{"formula": "C6H5N2O6Rb", "sg": "P2_1/c", "xc": "r2SCAN + spin-orbit coupling", "valence-band spin-splitting energy [meV]": 0.00, "linear spin-splitting coefficient for holes [eV Å]": 0.00, "conduction-electron spin splitting [meV]": 0.00, "conduction-band spin-splitting constant α [eV Å]": 0.00}
{"formula": "GeI2", "sg": "P6_3mc", "xc": "r2SCAN + spin-orbit coupling", "valence-band spin-splitting energy [meV]": 8, "conduction-electron spin splitting [meV]": 0.00}
{"formula": "SrAg2PbBr6", "sg": "R-3", "xc": "r2SCAN + spin-orbit coupling", "valence-band spin-splitting energy [meV]": 0.00, "linear spin-splitting coefficient for holes [eV Å]": 0.00, "conduction-electron spin splitting [meV]": 0.00, "conduction-band spin-splitting constant α [eV Å]": 0.00}
{"formula": "C28H28N2O4", "sg": "P-1", "xc": "r2SCAN + spin-orbit coupling", "valence-band spin-splitting energy [meV]": 0.00, "linear spin-splitting coefficient for holes [eV Å]": 0.00, "conduction-electron spin splitting [meV]": 0.00, "conduction-band spin-splitting constant α [eV Å]": 0.00}